Computed values

Crystal; Space group; Method; Result
SnSb3Se6; P21/m; r2SCAN+rVV10; "average Bader volume per Sn atom 23.6 Å³; average Bader volume per Sb atom 22.4 Å³; average Bader volume per Se atom 30.8 Å³"
monoclinic C13H10Br2N2O; #15; r2SCAN+rVV10; "average Bader volume per C atom 10.0 Å³; average Bader volume per H atom 5.5 Å³; average Bader volume per O atom 15.6 Å³; average Bader volume per N atom 14.0 Å³; average Bader volume per Br atom 37.7 Å³"
tetragonal BaPtSb; #109; r2SCAN+rVV10; "average Bader volume per Ba atom 26.3 Å³; average Bader volume per Pt atom 30.0 Å³; average Bader volume per Sb atom 29.8 Å³"
Ti2V3Si4; P21/c; r²SCAN; "average Bader volume per Ti atom 10.4 Å³; average Bader volume per V atom 10.5 Å³; average Bader volume per Si atom 17.7 Å³"
Tl2AgCaCl5; Cmc21; r2SCAN+rVV10; "average Bader volume per Tl atom 29.6 Å³; average Bader volume per Ag atom 21.8 Å³; average Bader volume per Ca atom 13.2 Å³; average Bader volume per Cl atom 29.8 Å³"
orthorhombic V2MoB4; #71; r²SCAN; "average Bader volume per V atom 8.9 Å³; average Bader volume per Mo atom 11.2 Å³; average Bader volume per B atom 8.2 Å³"
orthorhombic Ti4IrN2; #63; r²SCAN; "average Bader volume per Ti atom 9.5 Å³; average Bader volume per Ir atom 25.0 Å³; average Bader volume per N atom 11.8 Å³"
orthorhombic Rb2VO(P2O7); #19; r2SCAN+U; "average Bader volume per Rb atom 26.8 Å³; average Bader volume per V atom 8.2 Å³; average Bader volume per P atom 2.9 Å³; average Bader volume per O atom 17.1 Å³"
LaNiSi; P213; r²SCAN; "average Bader volume per La atom 22.6 Å³; average Bader volume per Ni atom 18.1 Å³; average Bader volume per Si atom 19.6 Å³"
orthorhombic LiEuGe2; #62; r²SCAN; "average Bader volume per Li atom 3.8 Å³; average Bader volume per Eu atom 21.2 Å³; average Bader volume per Ge atom 30.6 Å³"
C15H11IO2S; P-1; r2SCAN+rVV10; "average Bader volume per C atom 10.6 Å³; average Bader volume per H atom 6.5 Å³; average Bader volume per O atom 15.2 Å³; average Bader volume per S atom 16.7 Å³; average Bader volume per I atom 44.0 Å³"
tetragonal BaTi2As2; #139; r²SCAN; "average Bader volume per Ba atom 27.6 Å³; average Bader volume per Ti atom 13.0 Å³; average Bader volume per As atom 32.3 Å³"